- amorphous In-Ga-Zn-O (In:Ga:Zn = 5:1:3), hydroxyl's O at interstitial H (charge +1): r2SCAN with a full core hole (remark: such values missed their lab check; a learned potential made the glass; some sites aren't minima in HSE06; some sites include a lasting rearrangement of the glass) centroid of the O K-edge X-ray absorption spectrum between 528 and 548 eV, broadened by 1 eV, aligned to the experimental peak of ZnO and averaged over 16 sites 539.30 eV, centre of gravity of the oxygen K-edge X-ray absorption from 528 to 548 eV, with 1 eV broadening and the energy scale set by the measured ZnO peak, smallest of 16 site values 538.85 eV, highest of 16 site-resolved oxygen K-edge absorption centroids (taken from 528 to 548 eV, spectra broadened by 1 eV and calibrated to the experimental ZnO peak) 539.73 eV, 1σ width of the distribution of O K-edge spectral centroids over 16 absorbing sites 0.26 eV, average centre of mass of the K-edge X-ray absorption spectra of the 6 oxygen atoms bound to 2 In and 1 Zn, taken between 528 and 548 eV with 1 eV broadening on an energy axis calibrated to the measured ZnO peak 539.16 eV, center of gravity of the O K-edge absorption from 528 to 548 eV (mean of the 5 sites coordinated to 3 In, 1 eV broadening, energy scale calibrated to the measured ZnO peak) 539.40 eV
- amorphous InGaO_x (In/Ga = 1/1), O atom (of those within 4 Å) whose 1s level changes most at an O vacancy (charge +2): r2SCAN with a full core hole (remark: such values missed their lab check; a learned potential made the glass; some sites include a lasting rearrangement of the glass) centroid of the O K-edge X-ray absorption spectrum between 528 and 548 eV, broadened by 1 eV, aligned to the experimental peak of ZnO and averaged over 16 sites 538.53 eV, centre of gravity of the oxygen K-edge X-ray absorption from 528 to 548 eV, with 1 eV broadening and the energy scale set by the measured ZnO peak, smallest of 16 site values 538.05 eV, highest of 16 site-resolved oxygen K-edge absorption centroids (taken from 528 to 548 eV, spectra broadened by 1 eV and calibrated to the experimental ZnO peak) 539.25 eV, 1σ width of the distribution of O K-edge spectral centroids over 16 absorbing sites 0.31 eV, average centre of mass of the K-edge X-ray absorption spectra of the 4 oxygen atoms bound to 2 In and 1 Ga, taken between 528 and 548 eV with 1 eV broadening on an energy axis calibrated to the measured ZnO peak 538.42 eV, average centre of mass of the K-edge X-ray absorption spectra of the 6 oxygen atoms bound to 1 In and 2 Ga, taken between 528 and 548 eV with 1 eV broadening on an energy axis calibrated to the measured ZnO peak 538.82 eV
- amorphous In-Ga-Zn-O (In:Ga:Zn = 2:2:1), hydroxyl's O at interstitial H (charge +1): LAK with a full core hole on r2SCAN geometries (remark: such values missed their lab check; a learned potential made the glass; some sites include a lasting rearrangement of the glass) centroid of the O K-edge X-ray absorption spectrum between 528 and 548 eV, broadened by 1 eV, aligned to the experimental peak of ZnO and averaged over 16 sites 539.42 eV, centre of gravity of the oxygen K-edge X-ray absorption from 528 to 548 eV, with 1 eV broadening and the energy scale set by the measured ZnO peak, smallest of 16 site values 538.94 eV, highest of 16 site-resolved oxygen K-edge absorption centroids (taken from 528 to 548 eV, spectra broadened by 1 eV and calibrated to the experimental ZnO peak) 540.22 eV, 1σ width of the distribution of O K-edge spectral centroids over 16 absorbing sites 0.35 eV, average centre of mass of the K-edge X-ray absorption spectra of the 3 oxygen atoms bound to 1 Ga and 1 Zn, taken between 528 and 548 eV with 1 eV broadening on an energy axis calibrated to the measured ZnO peak 539.42 eV, average centre of mass of the K-edge X-ray absorption spectra of the 3 oxygen atoms bound to 1 In and 1 Ga, taken between 528 and 548 eV with 1 eV broadening on an energy axis calibrated to the measured ZnO peak 539.80 eV
- amorphous In-Ga-Zn-O (In:Ga:Zn = 5:1:6), O atom (of those within 4 Å) whose 1s level changes most at an O vacancy (charge +2): LAK with a full core hole on r2SCAN geometries (remark: such values missed their lab check; a learned potential made the glass; some sites aren't minima in HSE06; some sites include a lasting rearrangement of the glass) highest of 16 site-resolved oxygen K-edge absorption centroids (taken from 528 to 548 eV, spectra broadened by 1 eV and calibrated to the experimental ZnO peak) 538.83 eV, 1σ width of the distribution of O K-edge spectral centroids over 16 absorbing sites 0.26 eV, E_onset(defect) − E_onset(defect-free) for the O K edge of the same atom, averaged over 16 sites -0.45 eV, defect-induced shift of the O K-edge XAS onset for the same atom (lowest of 16 sites) -1.34 eV, edge-onset shift ΔE in the O K-edge absorption spectrum versus the same atom in the defect-free host, highest of 16 sites -0.01 eV, 1σ(ΔE_onset) for O K-edge absorption over 16 sites 0.39 eV